## MgPt12Ga3 (P4/mmm, tetragonal), neutral gallium vacancy (VGa) (site 1 of 2), 32-atom cell, chemical potentials of the pure elements
DFT-r2SCAN results
E_form: 2.62 eV

## Nb2W2S5Te3 (P3m1, trigonal), neutral sulfur antisite on the tellurium site (STe) (site 2 of 3), 36-atom cell, chemical potentials of the pure elements
MS-PBEl results
remark: doubtful: it includes the strain energy of another functional's geometry
E_form: -1.18 eV

## GeSi2C3 (Cm, monoclinic), neutral carbon vacancy (VC) (site 3 of 3), 54-atom cell, chemical potentials of the pure elements
r2SCAN+D3(BJ) results
E_form: 2.53 eV

## Ca5Bi3 (P63/mcm, hexagonal), neutral bismuth vacancy (VBi), 32-atom supercell, Ca-rich conditions
DFT (LDA) results
remark: doubtful: it includes the strain energy of another functional's geometry
E_form: 1.02 eV